DFT results

PBE0-D3(BJ)/SMD//B3LYP-D4 gives the aqueous-phase oxidation of Ga(OH)2(H2O)-PH2 (a model cluster for GaP) with H2O2 at the Ga-P bond (without extra explicit H₂O, c(etchant) = 1 mol/L, stepwise oxidation route) (remark: this method missed its lab check; includes the metal's uptake of water; the metal may hold too few waters) a G_rel of the product complex (25 °C, reference: infinitely separated reactants) of -339.2 kJ mol⁻¹.
PBE0-D3(BJ)//ωB97X-D3(BJ) predicts that the reactant complex of the gas-phase protolysis WH2Cp2 + H2O2 → WH(OOH)Cp2 + H2 (spin-zero state) (remark: not checked against measurements) has a H_rel (298 K, separated reactants as zero) of -34.8 kJ mol⁻¹.
HISS gives N on O's site with added H near the interface of amorphous Al2O3 on amorphous InGaZnO4 (0.6 Å into the amorphous InGaZnO4 from interface 2) (remark: one site in one model; the passivant doesn't stay bonded at the defect; includes a wider rearrangement of the stack; an unsure charge correction; the same calculation in HSE06 missed its lab check) an E(+6/0) − EV, with EV of amorphous InGaZnO4 of 2.06 eV.
hybrid DFT (HSE06) gives an O vacancy with added 2 Cl near the interface of SiO2 on Si(001) (model 2) (depth in Si = 0.8 Å, relative to interface 1) (remark: one site in one model; a metastable level; the passivant doesn't stay bonded at the defect; this method missed its lab check) a trap energy ET − EV for the -1/-2 transition, referenced to the Si valence band of 0.89 eV.
r2SCAN+rVV10//rev-vdW-DF2 gives the decomposition of SiH4* into SiH3* and H* over Si-terminated C54 TiSi2(111) with CH3 preadsorbed at 10.3 × 10¹⁴ cm⁻² (lateral cell area: 1.36 nm²) (remark: the same calculation in rev-vdW-DF2 missed its lab check on clean surfaces' barriers; the layer has a lower arrangement that the search missed; the surface itself rearranges; may include a further rebuilding of the surface) an ETS relative to the gas-phase reactant of 0.53 eV.
ωB97X-D3(BJ) gives the gas-phase protonolysis of the hfac ligand of Ir(hfac)(CO)2 by HCl, forming IrCl(CO)2 and Hhfac (Hhfac: hexafluoroacetylacetone (enol), hfac: hexafluoroacetylacetonate) a distance between the newly bonded Ir and Cl atoms in the first product of 2.23 Å, a Mayer bond order between the newly bonded Ir and Cl atoms in the first product of 0.98, a Hirshfeld charge of Ir in the first product of 0.11 e, a length of the new hydrogen–oxygen bond in the second reaction product of 0.99 Å and a Mayer bond order of the second product's new hydrogen–oxygen bond of 0.88.
PBEsol on HSE06 geometries gives Re on Ga's site in wurtzite GaN in P63mc (charge +1, spin 1/2, about Cs symmetry, nucleus: Ga with 4 N at 1.93 to 1.97 Å, 3.15 Å from the atom with the most spin) (remark: the sign means little, as η is near 1) an e²qQ/h for ⁶⁹Ga of 9.40 MHz.
DFT (r2SCAN) predicts that a Zr_i center in zircon-type hafnium(IV) silicate (at the energy minimum of the migration path) (remark: a rival form or path lies close; not checked against measurements) has a lowest principal value of the defect elastic dipole, q = +4, Fermi energy at the valence-band maximum (expansion positive) of 18.0 eV, an intermediate principal component of the defect elastic dipole in charge state +4, Fermi energy at the valence-band maximum, positive for a defect that expands the host of 28.5 eV and a largest eigenvalue of the defect force-dipole tensor at charge +4, with the Fermi level at the valence band edge (positive when the defect expands the lattice) of 38.8 eV.
RPBE//rev-vdW-DF2 predicts that the reaction SiBr2Cl2* → SiBr2Cl* + Cl* on Si-terminated HfSi(210) (axes b < c < a) (remark: the saddle is mainly another motion than the bond's breaking) has an ETS relative to the gas-phase reactant of 0.52 eV.
harmonic transition-state theory on rev-vdW-DF2 predicts that the reaction Rh(acac)(CO)2* → Rh(acac)(CO)* + CO* on Rh(211) precovered with 1.7 acac per nm² (1.78 nm² cell, acac: acetylacetonate) (remark: this method missed its lab check on clean surfaces' barriers; may be too fast, as any rise to the separated fragments isn't counted) has a log₁₀ of the forward rate constant kf (s⁻¹) at 200 °C of 7.0, a log₁₀ of the forward rate constant kf (s⁻¹) at 300 °C of 7.9 and a log₁₀ of the forward rate constant kf (s⁻¹) at 400 °C of 8.6.
LAK with a full core hole on r2SCAN geometries gives an O atom (of a hydroxyl; neighbours Zn at 1.99 Å (which has 4 O), In at 2.15 Å (5 O), Zn at 2.32 Å (5 O); H at 0.987 Å; 0.99 Å from the defect) at interstitial H (charge +1; as a hydroxyl; nearest metals Zn at 2.3 Å, Zn at 2.4 Å, In at 2.7 Å, Zn at 2.9 Å and In at 2.9 Å) in amorphous In-Zn oxide (In:Zn = 2:1) (remark: such values missed their lab check; a learned potential made the glass) a defect-induced shift of the same atom's O K-edge onset of 2.18 eV and a centre-of-gravity shift of the O K-edge absorption spectrum with respect to the same atom in the defect-free cell of 0.95 eV.
hybrid DFT (HSE06) predicts that a vacancy of O next to a vacancy of O in monoclinic HfO2 in P21/c (on the O site with 4 Hf neighbours at a mean 2.20 Å and the O site with 4 Hf neighbours at a mean 2.20 Å, net spin 0 μB at charge -2 and 1 μB at charge -3) (remark: the spin is unsure; such barriers missed their lab check, and real ones can be far lower) has a classical barrier to electron trapping by the defect in charge state -2, from configuration-coordinate curves of 0.09 eV and a ΔEb for e⁻ capture (Marcus), initial charge state -2 of 0.09 eV.